Computed values

Formula, Symmetry, System, Method, Remark, Result
Rh-Al compound RhAl, Pm-3m, "slip by 1/2[1-11] on the (110) plane, εzz = −3% (z ∥ plane normal), enthalpy at the corresponding fixed σzz", RPBE on r2SCAN geometries, not checked against measurements; the energy rises all the way to the end, unstable stacking fault energy γ_usf with relaxation only normal to the slip plane 1503 mJ/m²
aluminum antimonide AlSb, F-43m, "slip by 1/6[11-2] on the (111) plane, glide set, εzz = +3% with z normal to the slip plane, energies as enthalpies at the resulting constant σzz", PBEsol on r2SCAN geometries, not checked against measurements, "unstable stacking fault energy γ_usf with relaxation only normal to the slip plane 1006 mJ/m²; generalised stacking fault energy at complete slip, with relaxation restricted to the normal direction 19.9 mJ/m²"
Cd, P63/mmc, slip by 1/3[-1-123] on the (11-22) plane, PBEsol on r2SCAN geometries, not checked against measurements, unstable stacking fault energy γ_usf with relaxation only normal to the slip plane 474 mJ/m²
zinc sulfide ZnS, F-43m, slip by 1/2[1-10] on the (110) plane, PBEsol on r2SCAN geometries, not checked against measurements, unstable stacking fault energy γ_usf with relaxation only normal to the slip plane 1124 mJ/m²
NbP, I41md, "slip by [100] on (010), between atomic planes 1.67 Å apart", RPBE on r2SCAN geometries, not checked against measurements, unstable stacking fault energy γ_usf with in-plane relaxation also allowed 2036 mJ/m²
platinum silicide PtSi, Pnma, "[001](010) slip, slip between adjacent atomic layers 1.80 Å apart, cell setting with b < a < c", LDA on r2SCAN geometries, not checked against measurements, unstable stacking fault energy γ_usf with relaxation only normal to the slip plane 1669 mJ/m²
IrAl, Pm-3m, slip by [001] on (100), PBEsol on r2SCAN geometries, not checked against measurements, unstable stacking fault energy γ_usf with relaxation only normal to the slip plane 1532 mJ/m²
Ni-Al compound NiAl, Pm-3m, "slip by 1/2[1-11] on the (110) plane, 2% biaxial compressive strain in the plane", r²SCAN, not checked against measurements, "unstable stacking fault energy γ_usf with in-plane relaxation also allowed 822 mJ/m²; u_max/u_slip on the γ-line, relaxed both normal to the plane and sideways 0.47"
Ge, Fd-3m, "slip by 1/2[1-10] on the (111) plane, shuffle-type slip, 2×10²⁰ h⁺/cm³ of free carriers", HSE06 on r2SCAN geometries, not checked against measurements; the cell has little or no gap, unstable stacking fault energy γ_usf with relaxation only normal to the slip plane 1596 mJ/m²
GaP, P63mc, "slip by [0001] on (10-10), between atomic planes 2.22 Å apart", LDA on r2SCAN geometries, not checked against measurements, unstable stacking fault energy γ_usf with relaxation only normal to the slip plane 1662 mJ/m²
AlAs, F-43m, "slip by 1/6[11-2] on (111), in the glide set", HSE06 on r2SCAN geometries, not checked against measurements, "unstable stacking fault energy γ_usf with relaxation only normal to the slip plane 1358 mJ/m²; generalised stacking fault energy at complete slip, with relaxation restricted to the normal direction 22.7 mJ/m²"
gallium nitride GaN, P63mc, "slip by 1/3[-12-10] on the (10-10) plane, cut at d = 1.79 Å, normal strain ε⊥ = −3% (tension positive), with the work term of the constant normal stress included", r²SCAN, not checked against measurements, "unstable stacking fault energy γ_usf with relaxation only normal to the slip plane 2738 mJ/m²; normalized displacement at the GSFE curve maximum, with atoms relaxed only normal to the fault plane 0.5; maximum restoring stress, relaxation along the plane normal only 28.21 GPa"